Simulation summary

At the SevenNet-0 (machine-learned potential) level, GaAlTe3 [C2/m, monoclinic] shows a formation enthalpy of -0.3 eV per atom.
At the PBEsol level, YScAuGa [P-42m] shows a formation enthalpy of -0.7 eV per atom.
According to PBE, VSn2S6 [P-3m1, trigonal] (remark: doubtful: it includes the strain energy of another functional's geometry) has a formation enthalpy of -0.4 eV per atom.
At the PBEsol level, HfVTi2O8 [Cmmm, orthorhombic] shows a formation enthalpy of -3.0 eV per atom.
At the PBE+D3(BJ) level, ordered GaTe0.25Se0.75 [P-3m1, trigonal] (P-3m1 order with 0% unlike pairs) shows a formation enthalpy of -0.5 eV per atom.
According to PET-MAD-S 1.6 (machine-learned potential), ordered Cd0.5Hg0.5S0.5Te0.5 [P3m1, trigonal] has a formation enthalpy of -0.4 eV per atom.
According to PBE+U, KMnAsO4 [Pna2_1, orthorhombic] has a formation enthalpy of -2.0 eV per atom.
At the rev-vdW-DF2 level, ReMo3S8 [P-6m2] shows a formation enthalpy of -0.9 eV per atom.
At the PBE+D3(BJ) level, ReMoS2Se2 [P3m1, trigonal] shows a formation enthalpy of -0.6 eV per atom.
According to PBE+U, K3CoO3 [C2/m] has a formation enthalpy of -1.5 eV per atom.
According to TPSS, BiSbTe3 [R3m, rhombohedral] (remark: doubtful: it includes the strain energy of another functional's geometry) has a formation enthalpy of -0.2 eV per atom.
When Si3N4 (β, P63) is measured, the formation enthalpy is -827.8 kJ/mol, or -1.226 eV/atom. According to r²SCAN, willemite-II Si3N4 (remark: doubtful: it includes the strain energy of another functional's geometry) has a formation enthalpy of -1.1 eV per atom.
According to PET-OMAD-S (machine-learned potential), TiMoS4 [P-6m2, hexagonal] (remark: doubtful: it includes the strain energy of another functional's geometry) has a formation enthalpy of -1.1 eV per atom.
At the SCAN level, ThRu3Si2 [P6/mmm, hexagonal] (remark: doubtful: it includes the strain energy of another functional's geometry) shows a formation enthalpy of -0.8 eV per atom.
According to rev-vdW-DF2, B2NSb [P-6m2] has a formation enthalpy of 1.6 eV per atom.
Experiment gives AuSb2 (Pa-3) a formation enthalpy of -19.46 kJ/mol, or -0.06723 eV/atom (298 K). At the PBE level, AuSb2 [Pa-3, cubic] shows a formation enthalpy of -0.1 eV per atom.